DFT results

Q: What does r²SCAN+rVV10 give for Tl3TaTe4 (space group I-43m)?
A: The shear modulus is 8 GPa and the Young's modulus is 20 GPa.

Task: estimate the LDA result for hexagonal LaRh2Be3 (space group P6/mmm).
Answer: E_f -0.41 eV per atom

Task: estimate the r2SCAN result for orthorhombic MgGaAl4 (space group Cmcm).
Answer: plasma frequency anisotropy ω_p,mid/ω_p,max along the principal axes 0.97, α_sol (flat surface) 8 %, daylight transmittance at a film thickness of 10 nm 9 %, −ε_1/ε_2 at 633 nm 2.90, R at 633 nm 92 % and polarised reflectance contrast ΔR at 633 nm 2 points

Task: estimate the r²SCAN+rVV10 result for tetragonal InGa2AlSb4 (space group P-42m).
Answer: net spin moment 0.00 μB/atom

Task: estimate the r2SCAN result for the (100) surface of tetragonal zinc aluminum telluride (space group P-42c).
Answer: surface energy σ 0.42 J m-2

Task: estimate the r2SCAN result for monoclinic Cs7Ag4 (space group C2/m).
Answer: E_f 0.03 eV per atom

Task: estimate the r2SCAN result for the (111) surface of monoclinic LuBi3O6 (space group P2/c) (remark: may be polar).
Answer: surface energy σ 0.69 J m-2

Q: What does Boltzmann equation in r²SCAN+rVV10 give for tetragonal ordered In0.5Ga0.5N (space group I-42d) (temperature: 300)?
A: The r²SCAN+rVV10 κ_l,avg at T = 300 K is 64.5 W/m·K, the minimum principal component of κ_ph(300 K) from the BTE at the r²SCAN level is 61.71 W/m·K, the max-to-min anisotropy ratio of the phonon thermal conductivity at 300 K from r²SCAN BTE calculations is 1.07, the average phonon linewidth-to-frequency ratio at 300 K from the Boltzmann transport equation with r2SCAN is 0.26 % and the fraction of the phonon thermal conductivity carried by interband tunneling at 300 K (r2SCAN BTE) is 0.48 %.